Simulation summary

reaction Ru(dmbd)* → Ru* + dmbd* on Ru(10-11), dmbd: 2,3-dimethylbutadiene
functional: rev-vdW-DF2
remark: an earlier saddle may be higher
length of the breaking Ru-C bond in the transition state: 2.87 angstrom
TS imaginary mode frequency with a frozen slab (absolute value): 58 cm-1
Q$_{ads}$^TS (Bader, net): -0.45 e
ZPE(TS) − ZPE(reactant state): -0.01 eV